Simulation summary

formula & system & functional & remark & result \\
\hline
GaAs(110) with one OH adsorbed at each top-layer Ga site and one H at each top-layer As site & surface Ga atom (bonded to O and 3 As; 1.4 Å below the surface's top heavy atom; one of 6 alike) & r2SCAN on r2SCAN+rVV10 geometries & the surface is metastable, as it has a lower form & Bader charge of Ga (ground state) 1.10 e; Bader charge of Ga (with the core hole, counting its charge) 1.12 e \\
bare GaN(10-10) & surface Ga atom (bonded to 3 N, and to S of the adsorbate; 0.1 Å above the adsorbate-free surface's top heavy atom) beside reacted H2S (split into SH (on Ga) and H (on N)), coverage 1.01 per nm² & r2SCAN on r2SCAN+rVV10 geometries & other products may be lower & Bader charge of Ga (ground state) 1.54 e; Bader charge of Ga (with the core hole, counting its charge) 1.82 e \\
monoclinic Ga2O3 & oxygen–gallium divacancy (V_O–V_Ga), charge -1, on the Ga site with 4 O at 1.84 to 1.87 Å, the Ga site with 4 O at 1.84 to 1.87 Å, the O site with 3 Ga at 1.84 to 1.94 Å and the Ga site with 4 O at 1.84 to 1.87 Å, atom: Ga with 6 O at 1.93 to 2.03 Å, part of the defect & r²SCAN & - & Bader charge of Ga (ground state) 2.00 e \\
amorphous InGaZnO4 with 6.9 OH per nm² & surface Ga atom (bonded to 5 O; 4.4 Å below the adsorbate-free surface's top heavy atom) beside reacted H2S (split into SH (on Zn) and H (on O)), coverage 0.86 per nm² & r2SCAN on r2SCAN+rVV10 geometries & one small patch, and a learned potential made the glass; the surface is metastable, as it has a lower form; other products may be lower & Bader charge of Ga (ground state) 1.92 e; Bader charge of Ga (with the core hole, counting its charge) 2.30 e \\
GaP & substitutional nitrogen impurity at the phosphorus site, charge 0, atom: Ga with 1 N at 2.05 Å and 3 P at 2.40 Å, 2.1 Å from the defect & r²SCAN & - & Bader charge of Ga (ground state) 0.97 e; change in the Bader charge of Ga (from the perfect crystal) 0.17 e \\